First-principles data

* Pb3Cd2S3Se2 (space group Imm2, orthorhombic): DFT-r2SCAN heat of formation -0.6 eV per atom
* Ca2SrSSe2 (space group Immm, orthorhombic): DFT-HSE06 (remark: doubtful: it includes the strain energy of another functional's geometry) energy relative to the composition-weighted average of Sr3SSe2 and Ca3SSe2 in their Immm forms 13.39 meV per atom
* InGa5P4As2 (space group P1): DFT-r2SCAN direction-averaged hole mass mh (harmonic mean) 0.187 m_0
* LaGaCO (space group R-3m): DFT-PBEsol average electron effective mass 0.52 m_0
* ordered PbSe0.5S0.5 (space group P4/mmm, tetragonal): PET-OMAD-S (machine-learned potential) energy relative to the composition-weighted average of PbSe and PbS in their Fm-3m forms 11.08 meV per atom
* MoMnTa8 (space group P-1, triclinic), pressurized to 10 GPa: TM density of states within about 0.2 eV of the Fermi energy 0.880 states/eV per atom
* BSH (space group P21/m, monoclinic): DFT (LDA) (remark: without LO-TO splitting) ω_max(Γ) 2554 cm-1
* ordered Sn0.5Si0.5HfO4 (space group Immm, orthorhombic): DFT-PBEsol polycrystalline shear wave velocity 3.602 km s⁻¹, elastic-constant Debye temperature TD 536.5 K
* ZnTe: DFT-HSE06 calculated minimum direct energy gap 2.236 eV; vs experiment: band gap 2.25 eV (zinc blende)
* monoclinic NbLaO4, ε_biax = +1.2% in the (001) plane: DFT-r2SCAN lowest ω_opt(Γ) (< 0 if imaginary) 87.96 cm-1, ε∞ (isotropic average) 4.340, long-wavelength refractive index n∞ averaged over polarisation directions 2.083; vs experiment: unstrained NbLaO4 (C2/c): refractive index 2.2 (at 589 nm, greatest principal value)
* Al6Si5 (space group R-3c, rhombohedral), ε_biax = -1.6% in the (0001) plane: r²SCAN+D3(BJ)-ATM calculated minimum direct energy gap 1.047 eV
* PdAl (space group R-3m): DFT-HSE06 density of states within about 0.4 eV of the Fermi energy 0.260 states/eV per atom
* InNi2Ba2 (space group R-3m, rhombohedral), pressurized to 4 GPa: PET-OMat-S (machine-learned potential) (remark: without LO-TO splitting) ω_max(Γ) 241 cm-1
* L12 Pt3Fe (space group Pm-3m, cubic): DFT-PBEsol (remark: not the ground state) density of states within about 0.4 eV of the Fermi energy 1.101 states/eV per atom, spin polarization ratio near the Fermi energy -40.49 %, maximum local spin moment 3.237 μ_B; vs experiment: ordered moment 3.3 μB (Cu3Au type, for Fe, 0 K, saturation moment)
* GaRhCa2N (space group P4/mmm, tetragonal): PET-OMat-S (machine-learned potential) elastic stiffness coefficient c44 39.70 GPa, polycrystalline Poisson's ratio ν (Hill average) 0.290, aggregate compressional wave velocity VP 5.079 km s⁻¹, polycrystalline shear wave velocity 2.762 km s⁻¹, elastic-constant Debye temperature TD 342.2 K
* IrCoNb2Zr2Si4 (space group C222, orthorhombic): DFT-PBEsol B0 177 GPa